Simulation summary

LDA run on (010) Ti6RuCu5 surface (Cmm2), film thickness 6.5 Å finished: density of states N(E) averaged over approximately EF ± 0.2 eV = 0.854 states/eV per atom
r²SCAN run on Nb2W2Mo3C7 (P3m1) finished: cell parameter a = 2.947 Å, unit-cell parameter c = 19.90 Å
r2SCAN+D3(BJ) run on orthorhombic CuGeO3, substitutional chlorine impurity at the oxygen site (3-fold site), 1 out of 24 (remark: not the ground state) finished: cell spin magnetic moment = 7 Bohr magnetons, maximum spin magnetic moment on a single atom = 0.697 Bohr magnetons
LDA run on Y2CrFe (R3m), substitutional nickel impurity at the chromium site, 1 out of 7 (remark: doubtful: it includes the strain energy of another functional's geometry) finished: substitutional energy = -0.6 eV
HISS run on Ga2Ge2O7 (C2/m), In substituting for Ge, 1 in 6 (remark: doubtful) finished: calculated maximum gap around the Fermi energy = 2.876 eV
r²SCAN run on ScTaCr4 (F-43m), substitutional zirconium impurity at the scandium site, 1 out of 4 finished: substitutional energy = -0.4 eV
LDA run on Cr3Si-type Mo3Al, substitutional lead impurity at the aluminum site, 1 out of 8 (remark: doubtful: it includes the strain energy of another functional's geometry) finished: substitutional energy = 2.6 eV
r²SCAN run on (10-10) delafossite AgAlO2 surface (R-3m), film thickness 4.2 Å finished: surface energy σ = 2.5 J/m^2
LDA run on Mg4Pt2Ga3 (C2/m) finished: density of states N(E) averaged over approximately EF ± 0.2 eV = 0.256 states/eV per atom
PBEsol run on CaCu2Zn2 (I4/mmm), Ag substituting for Zn, 1 in 10 finished: density of states N(E) averaged over approximately EF ± 0.4 eV = 0.434 states/eV per atom
HSE06 run on Hf2RhAl3 (R-3m) finished: density of states N(E) averaged over approximately EF ± 0.4 eV = 0.518 states/eV per atom
HSE06 run on TiGeO4 (Cm), neutral vacant oxygen site (site 1 of 8), calculated in a cell of 36 atoms finished: average outward relaxation of the first-neighbor shell around the defect = -0.003 Å, max. displacement of host atoms = 0.822 Å
PBEsol run on Sc3PdCu8 (P3m1), neutral palladium-on-copper antisite defect (site 3 of 4), calculated in a cell of 36 atoms finished: density of states N(E) averaged over approximately EF ± 0.4 eV = 0.600 states/eV per atom
SevenNet-0+D3(BJ) (machine-learned potential) run on AgIBr2 (C2/m) (remark: doubtful: it relaxed to a cell whose proportions differ from the given one's by over 8%) finished: average volume per atom = 30 Å3/atom
PBEsol run on In5Al2Sb7 (Cm), substitutional boron impurity at the aluminum site (site 1 of 2), 1 out of 6 finished: substitutional energy = 2.2 eV
r2SCAN+rVV10 run on Zr2RhAu6 (C2/m), (100) surface, 12.0 Å film finished: electron work function = 4.5 eV